bare TiN(100) against amorphous SiO2 terminated by 4.1 OH per nm², initial uptake of (2,4-dimethylpentadienyl)(ethylcyclopentadienyl)ruthenium after the inhibitor (dimethylamino)trimethylsilane (100 Pa; a layer with a one-molecule gap in each cell wherever it stays), 10 Pa precursor partial pressure | transition-state theory on rev-vdW-DF2//r2SCAN+rVV10 (no better than guessing on published processes) (remark: this method missed its lab check on sticking probabilities; first steps on ideal surfaces, not a film's selectivity; one patch of a glass that a learned potential made; the limits are for a further step that takes 1 s or no time; the slab has a lower form; this approach missed its lab check on selectivity; uptake on SiO2 is rough; uptake on TiN(100) may be too high) | lower bound on log10 of the TiN(100):SiO2 uptake-rate ratio at 150 °C: 10.3 | lower bound on log10 of the TiN(100):SiO2 uptake-rate ratio at 250 °C: 6.9 | log10(r_TiN(100)/r_SiO2) upper bound (150 °C): 13.5 | log10(r_TiN(100)/r_SiO2) upper bound (250 °C): 11.0